Simulation summary

Crystal & Symmetry & Case & experiment & Theory & Result \\
\hline
AuAg₃ & Cmmm & - & - & DFT-PBE & average DOS within approximately ±0.2 eV of the Fermi level 0.269 states/eV per atom \\
theta-TaN & - & - & TaN (hcp): Young's modulus 575.6 GPa & DFT-PBEsol & average DOS within approximately ±0.2 eV of the Fermi level 0.036 states/eV per atom; Voigt–Reuss–Hill shear modulus 255.9 GPa; Young's modulus (Voigt–Reuss–Hill average) 622.2 GPa; stiffness matrix element C11 673.2 GPa; stiffness matrix element C12 219.1 GPa; stiffness matrix element C13 162.1 GPa \\
Fe₅Co₃PtNi & Amm2 & - & - & DFT-PBEsol & average DOS within approximately ±0.2 eV of the Fermi level 1.046 states/eV per atom; spin polarisation in the vicinity of the Fermi level -36.13 %; maximum atom-resolved spin moment 2.625 Bohr magnetons \\
AlBNP & Cm & +1% uniaxial strain along [001] & - & TPSS & average DOS within approximately ±0.2 eV of the Fermi level 0.083 states/eV per atom \\
ZrNb₂N₃ & P3̄m1 & at 2 GPa & - & DFT-PBEsol & average DOS within approximately ±0.2 eV of the Fermi level 0.401 states/eV per atom \\
Fe₂PdNi & P3m1 & - & - & DFT-PBEsol & average DOS within approximately ±0.2 eV of the Fermi level 0.972 states/eV per atom; average band velocity magnitude at EF 2.944 10⁵ m/s; spin polarisation in the vicinity of the Fermi level -61.83 %; maximum atom-resolved spin moment 2.683 Bohr magnetons \\
TaW₄C₅ & P6̄m2 & - & - & DFT-PBE & average DOS within approximately ±0.2 eV of the Fermi level 0.262 states/eV per atom \\
MnPtNi₂ & P2/m & - & - & LDA (VWN) & average DOS within approximately ±0.2 eV of the Fermi level 0.981 states/eV per atom; average band velocity magnitude at EF 3.007 10⁵ m/s; spin polarisation in the vicinity of the Fermi level -28.64 %; maximum atom-resolved spin moment 3.306 Bohr magnetons \\